With LAK on r2SCAN geometries, we obtain for an O atom (bonded to 1 Ga and 2 Zn; 3.67 Å from the defect) at interstitial H (charge -1; as a hydroxyl; nearest metals Zn at 2.4 Å, Zn at 2.5 Å, Zn at 2.6 Å, In at 3.1 Å and Ga at 3.3 Å) in amorphous InGaZnO4 of low density (5.24 g/cm³) (remark: such values missed their lab check; a learned potential made the glass; metals trap two of the electrons, and in HSE06 such forms are almost never as stable as charge +1; includes a lasting rearrangement of the glass) a C_Q(¹⁷O) of -4.01 MHz.
Calculations on an O atom (bonded to 1 In, 1 Ga and 2 Zn; 3.74 Å from the defect) at an O vacancy (charge 0; the missing O was bonded to 1 In and 2 Zn; nearest metals In at 1.8 Å, Zn at 1.8 Å, Zn at 2.2 Å, Zn at 2.8 Å and In at 3.4 Å) in amorphous In-Ga-Zn-O (In:Ga:Zn = 1:1:2) with LAK on r2SCAN geometries (remark: such values missed their lab check; a learned potential made the glass) yield a C_Q(¹⁷O) of -3.11 MHz.
Calculations on an O atom (bonded to 2 Ga and 2 Zn at 1.85 to 2.42 Å) in amorphous In-Ga-Zn-O (In:Ga:Zn = 1:3:2) (defect-free, melt-quenched sample 3) with r2SCAN (remark: such values missed their lab check; a learned potential made the glass) yield a C_Q(¹⁷O) of 4.55 MHz and a quadrupole asymmetry parameter η of 0.36.
Calculations on an O atom (bonded to 2 In, 1 Ga and 1 Zn; 3.49 Å from the defect) at interstitial H (charge -1; as H on metal; nearest metals In at 1.9 Å, In at 2.0 Å, Ga at 2.8 Å, Ga at 3.0 Å and In at 3.5 Å) in amorphous In-Ga-Zn-O (In:Ga:Zn = 3:2:1) with HSE06 on r2SCAN geometries (remark: such values missed their lab check; a learned potential made the glass; the structure isn't a minimum in HSE06; usually not the lowest form at this charge) yield a C_Q(¹⁷O) of 3.82 MHz.
Calculations on an O atom (bonded to 4 Zn; 3.63 Å from the defect) at interstitial H (charge -1; as a hydroxyl; nearest metals Zn at 2.4 Å, Zn at 2.4 Å, In at 2.5 Å, In at 2.6 Å and Zn at 3.4 Å) in amorphous indium zinc oxide with an atomic In:Zn ratio of 1:3 with r2SCAN (remark: such values missed their lab check; a learned potential made the glass; it may ionize in a larger cell; metals trap two of the electrons, and in HSE06 such forms are almost never as stable as charge +1) yield a C_Q(¹⁷O) of -1.07 MHz and a quadrupole asymmetry parameter η of 0.54.
Calculations on an O atom (bonded to 2 In and 1 Ga; 3.73 Å from the defect) at interstitial H (charge +1; as a hydroxyl; nearest metals Ga at 2.3 Å, Ga at 2.5 Å, Zn at 2.6 Å, In at 2.7 Å and Zn at 3.2 Å) in amorphous In-Ga-Zn-O (In:Ga:Zn = 2:2:1) with r2SCAN (remark: such values missed their lab check; a learned potential made the glass) yield a C_Q(¹⁷O) of 3.46 MHz and a quadrupole asymmetry parameter η of 0.58.
With HSE06 on r2SCAN geometries, we obtain for an O atom (bonded to 1 In, 1 Ga and 2 Zn; 2.85 Å from the defect) at interstitial H (charge -1; as H on metal; nearest metals Zn at 1.8 Å, In at 1.8 Å, Zn at 3.0 Å, Ga at 3.0 Å and In at 3.0 Å) in amorphous In-Ga-Zn-O (In:Ga:Zn = 2:1:2) (remark: such values missed their lab check; a learned potential made the glass; usually not the lowest form at this charge; includes a lasting rearrangement of the glass) a C_Q(¹⁷O) of -1.49 MHz.
Calculations on an O atom (bonded to 2 In, 1 Ga and 1 Zn; 2.85 Å from the defect) (the higher in coupling of 2 such) at an O vacancy holding one H (charge -1; as H on metal; the missing O was bonded to 3 In; nearest metals In at 1.8 Å, In at 1.9 Å, In at 2.1 Å, Ga at 3.5 Å and In at 3.7 Å) in amorphous In-Ga-Zn oxide (In:Ga:Zn = 3:1:1) with LAK on r2SCAN geometries (remark: such values missed their lab check; a learned potential made the glass; it may ionize in a larger cell; metals trap two of the electrons, and in HSE06 such forms are almost never as stable as charge +1) yield a C_Q(¹⁷O) of 3.74 MHz.
With LAK on r2SCAN geometries, we obtain for an O atom (bonded to 3 In and 1 Ga; 3.88 Å from the defect) at an O vacancy (charge +2; the missing O was bonded to 3 In and 1 Zn; nearest metals In at 2.2 Å, In at 2.2 Å, In at 2.4 Å, Zn at 2.9 Å and In at 3.6 Å) in amorphous In-Ga-Zn oxide (In:Ga:Zn = 2:1:1) (remark: such values missed their lab check; a learned potential made the glass; includes a lasting rearrangement of the glass) a C_Q(¹⁷O) of 1.66 MHz.
Calculations on an O atom (bonded to 1 In and 3 Zn; 2.58 Å from the defect) at interstitial H (charge -1; as H on metal; nearest metals Zn at 1.6 Å, Zn at 1.7 Å, Zn at 2.4 Å, Zn at 2.6 Å and Zn at 3.1 Å) in amorphous indium zinc oxide with an atomic In:Zn ratio of 1:5 with r2SCAN (remark: such values missed their lab check; a learned potential made the glass; usually not the lowest form at this charge) yield a C_Q(¹⁷O) of 4.93 MHz and a quadrupole asymmetry parameter η of 0.48.
With HSE06 on r2SCAN geometries, we obtain for an O atom (bonded to 4 In; 3.91 Å from the defect) at interstitial H (charge +1; as a hydroxyl; nearest metals Zn at 2.5 Å, Zn at 2.7 Å, Zn at 2.8 Å, In at 2.9 Å and Ga at 3.6 Å) in amorphous In-Ga-Zn-O (In:Ga:Zn = 4:2:3) (remark: such values missed their lab check; a learned potential made the glass) a C_Q(¹⁷O) of 1.56 MHz.
Calculations on an O atom (bonded to 2 Ga and 1 Zn; 3.21 Å from the defect) at interstitial H (charge +1; as a hydroxyl; nearest metals Ga at 2.4 Å, Ga at 2.4 Å, Ga at 2.9 Å, Ga at 3.1 Å and Ga at 3.7 Å) in amorphous Ga-Zn oxide (Ga:Zn = 1:1) with r2SCAN (remark: such values missed their lab check; a learned potential made the glass) yield a C_Q(¹⁷O) of 6.15 MHz and a quadrupole asymmetry parameter η of 0.39.
With LAK on r2SCAN geometries, we obtain for an O atom (bonded to 4 In; 3.79 Å from the defect) at an O vacancy holding two H (charge 0; as two H on metals; the missing O was bonded to 3 In and 1 Zn; nearest metals In at 2.1 Å, In at 2.2 Å, Zn at 2.3 Å, In at 3.1 Å and In at 3.2 Å) in amorphous In-Ga-Zn-O (In:Ga:Zn = 10:1:1) (remark: such values missed their lab check; a learned potential made the glass) a C_Q(¹⁷O) of 3.16 MHz.
Calculations on an O atom (bonded to 3 Ga and 1 Zn; 2.64 Å from the defect) at an O vacancy holding one H (charge +1; as H on metal; the missing O was bonded to 3 Ga; nearest metals Ga at 1.9 Å, Ga at 2.3 Å, Ga at 2.3 Å, Zn at 2.5 Å and Ga at 3.4 Å) in amorphous In-Ga-Zn-O (In:Ga:Zn = 1:2:1) with r2SCAN (remark: such values missed their lab check; a learned potential made the glass) yield a C_Q(¹⁷O) of 3.52 MHz and a quadrupole asymmetry parameter η of 0.30.
Calculations on an O atom (bonded to 2 In, 1 Ga and 1 Zn at 1.98 to 2.29 Å) in amorphous In-Ga-Zn-O (In:Ga:Zn = 5:1:3) (defect-free, melt-quenched sample 3) with HSE06 on r2SCAN geometries (remark: such values missed their lab check; a learned potential made the glass) yield a C_Q(¹⁷O) of 2.73 MHz.
Calculations on an O atom (bonded to 3 Ga; 3.97 Å from the defect) at an O vacancy holding one H (charge +1; as H on metal; the missing O was bonded to 4 Ga; nearest metals Ga at 1.8 Å, Ga at 2.1 Å, Ga at 2.2 Å, Ga at 2.3 Å and Ga at 3.4 Å) in amorphous Ga2O3 with LAK on r2SCAN geometries (remark: such values missed their lab check; a learned potential made the glass) yield a C_Q(¹⁷O) of 5.04 MHz.
Calculations on an O atom (bonded to 2 In and 1 Ga; to 2 In and 2 Ga without the defect; 3.25 Å from the defect) at an O vacancy holding two H (charge +2; as one H on metal and a hydroxyl; the missing O was bonded to 1 In and 2 Ga; nearest metals Ga at 1.7 Å, Ga at 2.2 Å, In at 2.4 Å, In at 3.2 Å and Ga at 3.4 Å) in amorphous indium gallium oxide with an atomic In:Ga ratio of 3:1 with LAK on r2SCAN geometries (remark: such values missed their lab check; a learned potential made the glass; includes a lasting rearrangement of the glass) yield a C_Q(¹⁷O) of 4.30 MHz.
With LAK on r2SCAN geometries, we obtain for an O atom (bonded to 1 Ga and 2 Zn at 1.83 to 1.92 Å) in amorphous In-Ga-Zn-O (In:Ga:Zn = 1:3:6) (defect-free, melt-quenched sample 4) (remark: such values missed their lab check; a learned potential made the glass) a C_Q(¹⁷O) of -4.15 MHz.
Calculations on an O atom (bonded to 4 In; 3.86 Å from the defect) at an O vacancy holding one H (charge -1; as H on metal; the missing O was bonded to 3 In; nearest metals In at 2.1 Å, In at 2.4 Å, In at 2.5 Å, In at 3.2 Å and In at 3.6 Å) in In<sub>2</sub>O<sub>3</sub> in the amorphous phase with r2SCAN (remark: such values missed their lab check; a learned potential made the glass; it may ionize in a larger cell; metals trap two of the electrons, and in HSE06 such forms are almost never as stable as charge +1; includes a lasting rearrangement of the glass) yield a C_Q(¹⁷O) of 2.59 MHz and a quadrupole asymmetry parameter η of 0.89.
Calculations on an O atom (bonded to 4 In; 3.39 Å from the defect) at interstitial H (charge -1; as H on metal; nearest metals In at 1.9 Å, In at 2.0 Å, Ga at 2.8 Å, In at 3.0 Å and In at 3.1 Å) in amorphous In-Ga-Zn-O (In:Ga:Zn = 4:1:1) with HSE06 on r2SCAN geometries (remark: such values missed their lab check; a learned potential made the glass; usually not the lowest form at this charge) yield a C_Q(¹⁷O) of 2.15 MHz.
Calculations on an O atom (bonded to 1 In and 3 Zn; 2.82 Å from the defect) at interstitial H (charge -1; as H on metal; nearest metals Zn at 1.7 Å, Zn at 1.8 Å, In at 2.2 Å, Zn at 3.3 Å and Zn at 3.3 Å) in amorphous In-Zn oxide (In:Zn = 1:1) with r2SCAN (remark: such values missed their lab check; a learned potential made the glass; usually not the lowest form at this charge; includes a lasting rearrangement of the glass) yield a C_Q(¹⁷O) of 1.82 MHz and a quadrupole asymmetry parameter η of 0.78.
Calculations on an O atom (bonded to 2 Ga and 1 Zn; 3.14 Å from the defect) at interstitial H (charge +1; as a hydroxyl; nearest metals Ga at 2.4 Å, Ga at 2.7 Å, In at 2.7 Å, Zn at 2.8 Å and Ga at 2.9 Å) in amorphous In-Ga-Zn-O (In:Ga:Zn = 2:3:1) with LAK on r2SCAN geometries (remark: such values missed their lab check; a learned potential made the glass) yield a C_Q(¹⁷O) of 5.29 MHz.
With HSE06 on r2SCAN geometries, we obtain for an O atom (bonded to 4 Zn; 3.89 Å from the defect) at interstitial H (charge -1; as H on metal; nearest metals Ga at 1.6 Å, Zn at 2.0 Å, Zn at 2.8 Å, Zn at 2.9 Å and Zn at 3.1 Å) in amorphous Ga-Zn oxide (Ga:Zn = 1:5) (remark: such values missed their lab check; a learned potential made the glass; usually not the lowest form at this charge; includes a lasting rearrangement of the glass) a C_Q(¹⁷O) of -2.55 MHz.
Calculations on an O atom (bonded to 3 In; 1.89 Å from the defect) at an O vacancy (charge +2; the missing O was bonded to 4 In; nearest metals In at 2.0 Å, In at 2.1 Å, In at 2.3 Å, In at 2.6 Å and In at 3.4 Å) in amorphous In-Zn oxide (In:Zn = 2:1) with HSE06 on r2SCAN geometries (remark: such values missed their lab check; a learned potential made the glass) yield a C_Q(¹⁷O) of 5.74 MHz.